First-principles data

We ran PBEsol ΔSCF on r2SCAN+rVV10 geometries on a C atom (in C10H29N4Ta; bonded to 3 H and C; one of 3 alike) of reacted Ta(NtBu)(NMe2)3 (turned into C10H29N4Ta (with H2 from the slab, on O)) on OH-terminated α-cristobalite SiO2(101) bearing 4.9 single Si–OH groups per square nanometer (0.61 nm⁻² coverage) (remark: its lab check passed, but had no case like this; other products may be lower) and found that its C 1s XPS peak position on a binding-energy scale zeroed at the adsorbate-free surface's vacuum level and calibrated with one measured line is 290.41 eV.